Computed values

1. unsupported 5-cation-layer Hf0.5Zr0.5O2 (101) slab cleaved from the tetragonal P42/nmc phase, indices based on a 3.6 × 3.6 × 5.2 Å unit cell, alternating Hf/Zr layers, 2 NH substituted for O per 45 Å² on each side: r²SCAN+rVV10 (remark: not checked against measurements; sensitive to the arrangement of H; the k-mesh can miss a band edge) E_vac − E_VBM at the surface with the higher E_vac 5.49 eV, lower of the two faces' vacuum levels minus the valence band edge energy 5.45 eV, electron affinity (EA) at the higher-vacuum-level face 1.83 eV, E_vac − E_CBM on the side where the vacuum level is lower 1.79 eV, calculated bandgap energy (counting any surface states) 3.66 eV